When Rb$_2$HgH$_4$ in Pnma is calculated with r²SCANh, the average volume per atom is 20.4 Å^3/atom. When Ti$_2$IrO$_6$ in P4$_2$/mnm is calculated with r2SCAN, the largest site-resolved magnetic moment is 0.44 Bohr magnetons, the magnetisation μ$_{0M}$ is 0.12 T, the magnitude of the spin polarization at the Fermi level is 100 % and the energy by which FM order is favored over the best competing order is 15 meV per magnetic atom. When the Nb$_3$N(011) surface in Pnma is calculated with r2SCAN, the E$_{surf}$ is 2.74 J m⁻². We ran r2SCAN on interstitial He (He$_{\mathrm{i}}$) in Y$_4$Pt$_2$N in Fd-3m (remark: in a cell of 28 atoms) and found that its binding energy E$_b$ of one inserted He atom is -1.94 eV and its volume change on inserting one He atom is 6.6 Å^3. When the Cs$_3$Bi$_2$Cu$_3$O$_6$(01-15) surface in R-3m is calculated with r2SCAN, the IP is 2.70 eV. When YSc$_4$SbAs$_4$ in I4/m is calculated with PBEsol, the shear modulus is 50 GPa and the elastic modulus (E) is 125 GPa. When Cs7InAs8S16 in P1 is calculated with r²SCAN+rVV10, the total magnetic moment per atom is 0.00 Bohr magnetons per atom. We ran r²SCAN+rVV10 on Ba$_3$Cr$_4$P$_4$ in I4/mmm and found that its total magnetic moment per atom is 0.00 Bohr magnetons per atom. We ran r2SCAN on YCuAl in P-62m and found that its formation energy is -0.49 eV per atom. We ran r2SCAN on the (311) surface of spinel CdAl2S4 in Fd-3m (another cut) (remark: perhaps lowered by a distortion) and found that its E$_{surf}$ is 0.63 J m⁻². When BaIrAs$_2$ in P2$_1$/m is calculated with r2SCAN, the shear modulus is 42 GPa and the elastic modulus (E) is 107 GPa. When Hf$_7$TeO$_{16}$ in P2$_1$ is calculated with r2SCAN, the calculated smallest valence-to-conduction band separation at the same k-point is 3.50 eV. We ran r2SCAN on In$_2$Si$_5$N$_8$ in Pmn2$_1$ and found that its total magnetic moment per atom is 0.00 Bohr magnetons per atom. When the K$_2$Ag(10-11) surface in P6$_3$/mmc is calculated with r²SCAN+rVV10, the E$_{surf}$ is 0.05 J m⁻². We ran r²SCAN+U on double perovskite La$_2$MnTiO$_6$ and found that its mass per unit volume is 6.19 g cm⁻³ and its energy relative to competing phases is -24 meV atom⁻¹. When Mn$_3$Fe$_8$Si$_5$ in Pm-3m is calculated with r2SCAN, the formation energy is -0.21 eV per atom.